Calculated properties

At the MS1 level, a (100)-oriented film of NbNiAs (niobium nickel arsenide) (around 9 angstroms thick, outermost arsenic swapped out for antimony) shows an electron work function of 4.67 eV. According to hybrid DFT (HSE06), the (010) surface plane of Zr₂Ti₃Ge₄ (zirconium titanium germanide) in P2₁/c, monoclinic (t_film = 3.4 Å) has an electron work function of 3.39 eV. At the HSE12 level, the (001) surface plane of Sc₂InN (scandium indium nitride) in Cmcm, orthorhombic (t_film = 4.5 Å) shows an electron work function of 3.07 eV. At the DFT (PBEsol) level, a (101)-oriented film of BaCo₂N₂ (barium cobalt nitride) (ca. 8 Å thick, in the ordered crystal's own setting, outermost Co sites occupied by Fe) shows an electron work function of 3.35 eV. At the DFT (PBEsol) level, the (010) surface plane of SrLaIr₂Ge₄ (strontium lanthanum iridium germanide) in Amm2, orthorhombic (t_film = 4.4 Å) shows an electron work function of 3.00 eV. At the DFT (PBEsol) level, a (311)-oriented film of YbAl₃ intermetallic (around 8 angstroms thick, outermost aluminum swapped out for lead) shows an electron work function of 3.72 eV. At the r²SCAN+rVV10 level, the (10-10) surface plane of Hf₂Ni₄ZnGa intermetallic in P-3m1, trigonal (t_film = 10.5 Å) shows an electron work function of 3.91 eV. According to N12, the (10-11) surface plane of Y₂Pt₆P (yttrium platinum phosphide) in R-3m, rhombohedral (t_film = 14.0 Å) has an electron work function of 3.82 eV. At the optB88-vdW level, a (110)-oriented film of Zr₃Ag₅ intermetallic (around 7 Å in thickness) shows an electron work function of 3.94 eV. According to DFT (r2SCAN), the (110) surface plane of Hf₃Ru₂Ni intermetallic in P4/mmm, tetragonal (t_film = 4.5 Å) has an electron work function of 4.00 eV. According to DFT (LDA), the (001) surface plane of YAsTe in Pnma, orthorhombic (t_film = 4.0 Å) has an electron work function of 5.30 eV. According to r²SCAN+rVV10, the (110) surface plane of Mo₂RhNi intermetallic in Pmmm, orthorhombic (t_film = 11.0 Å) has an electron work function of 5.06 eV. According to BEEF-vdW, the (100) surface plane of ordered Ta₀.₁₂₅Nb₀.₈₇₅ in I4/mmm, tetragonal (t_film = 11.6 Å) has an electron work function of 4.73 eV. At the DFT (PBEsol) level, the (001) surface plane of Mn₂Ge (manganese germanide) in I4/mmm, tetragonal (t_film = 12.3 Å) shows an electron work function of 4.33 eV. According to hybrid DFT (HSE06), the (101) surface plane of NbSiSb in P4/nmm, tetragonal (t_film = 9.9 Å) has an electron work function of 4.79 eV. According to HISS+SOC, a (100) film of AuIn3 (about 10 Å thick, with Sn for the outermost In) has an electron work function of 4.39 eV. At the DFT (r2SCAN) level, the (100) surface plane of CaMg₅La₂ intermetallic in I4/mmm, tetragonal (t_film = 7.4 Å) shows an electron work function of 3.17 eV. At the r²SCAN+rVV10 level, the (001) surface plane of Ti₂Au intermetallic in I4/mmm, tetragonal (t_film = 5.6 Å) shows an electron work function of 4.13 eV. At the DFT (PBEsol) level, the (110) surface plane of NbVRu₂ intermetallic in P4/mmm, tetragonal (t_film = 8.2 Å) shows an electron work function of 4.74 eV. According to DFT (PBEsol), a (10-10)-oriented film of YPt₂Sn intermetallic (around 12 angstroms thick, outermost platinum swapped out for nickel) has an electron work function of 3.52 eV. At the WC level, the (100) surface of BaAg2In2 in P4/nmm (4.8 Å film) (remark: doubtful: the cells may differ in a second way, such as a distortion that only some of them made, so their differences needn't come from the stated change) shows an electron work function of 3.16 eV. According to DFT (PBEsol), the (101) surface of PdAgSn4 in P4/mmm (7.6 Å film) has an electron work function of 4.20 eV. At the DFT (PBEsol) level, the (010) surface plane of Ga₅Ge (gallium germanide) in Cmmm, orthorhombic (t_film = 11.9 Å) shows an electron work function of 4.29 eV. At the BEEF-vdW level, the (100) surface of ScZr2Co in Pnma (15.4 Å film) shows an electron work function of 3.69 eV. At the MGGAC level, the (110) surface plane of TiAuAl intermetallic in I4mm, tetragonal (t_film = 6.2 Å) shows an electron work function of 4.40 eV. According to DFT (PBEsol), the (100) surface plane of Ta₃Mo intermetallic in C2/m, monoclinic (t_film = 4.6 Å) has an electron work function of 4.64 eV. At the SCAN+rVV10 level, the (100) surface of Th2NSbO in I-4m2 (10.0 Å film) shows an electron work function of 2.97 eV. At the DFT (r2SCAN) level, the (010) surface plane of ZrTe₂ (zirconium telluride) in C2/m, monoclinic (t_film = 7.7 Å) shows an electron work function of 5.02 eV. At the DFT (PBEsol) level, the (110) surface plane of MgZrPd₂ intermetallic in Fm-3m, cubic (t_film = 6.9 Å) shows an electron work function of 4.05 eV. At the rev-vdW-DF2 level, the (11-20) surface plane of ordered Hf₀.₇₅Ti₀.₂₅P in P3m1, trigonal (t_film = 7.2 Å) shows an electron work function of 4.46 eV. At the r²SCAN+rVV10 level, the (110) surface plane of Mn₂ZnGa intermetallic in Fm-3m, cubic (t_film = 8.3 Å) shows an electron work function of 4.35 eV. According to DFT (PBEsol), the (010) surface plane of CoTi₂S₄ (cobalt titanium sulfide) in C2/m, monoclinic (t_film = 8.3 Å) (remark: doubtful) has an electron work function of 4.89 eV.